Formula	System	Functional	Remark	aa component of the electronic dielectric tensor	High-frequency dielectric constant along b	Optical permittivity ε_∞ along c
antimony- and nitrogen-doped TiO2 anatase (1 Sb in place of titanium and 1 N in place of oxygen in 8 formula units)	configuration: lowest energy found, stress: zero, space group: Cm, axes: ideal anatase with a ≤ b	LDA	the same calculation in PBEsol on the r2SCAN+rVV10 structure missed its lab check	6.40	6.78	6.32
perovskite SrTiO3 with 2 Y for Ti and 1 O vacancy in 8 formula units	lowest arrangement found, stress-free, space group P1, pseudocubic axes a ≤ b ≤ c	PBEsol on r2SCAN+rVV10 geometries	this method missed its lab check	4.89	5.00	4.75